Crystal & Symmetry & Case & Functional & Remark & Formation energy [eV] \\
\hline
K2CdSn & #63 & neutral interstitial Cd, 32-atom simulation cell, with respect to the elemental phases & r²SCAN & - & 1.14 \\
Pt5In & #12 & neutral vacancy on the In sublattice, 36-atom cell, In-rich growth conditions & SOGGA & doubtful: it includes the strain energy of another functional's geometry & 3.28 \\
PdCuGaO4 & #74 & neutral vacancy on the Cu sublattice, 28-atom simulation cell, with respect to the elemental phases & SevenNet-0+D3(BJ) (machine-learned potential) & - & 1.36 \\
Si5Ge4Sn & #8 & neutral vacancy on the Ge sublattice (next to 1 Ge, 2 Si and 1 Sn), 30-atom simulation cell, with respect to the elemental phases & HSE06 & doubtful: it includes the strain energy of another functional's geometry & 2.42 \\
Rb2PdAgF6 & #139 & neutral vacancy on the F sublattice (site 2 of 2), 30-atom simulation cell, with respect to the elemental phases & PBEsol & - & 2.69 \\
Rb2TaSCl5 & #107 & neutral vacancy on the Ta sublattice, 36-atom simulation cell, with respect to the elemental phases & PBEsol & - & 6.16 \\
AuAg7 & #225 & neutral vacancy on the Au sublattice, 32-atom cell, Au-rich growth conditions & mBEEF & doubtful: it includes the strain energy of another functional's geometry & 1.05 \\
HfZrSSe3 & P3m1 & neutral O interstitial, 48-atom cell, from the pure elements & HSE06+D3(BJ) & doubtful: it includes the strain energy of another functional's geometry & -1.38 \\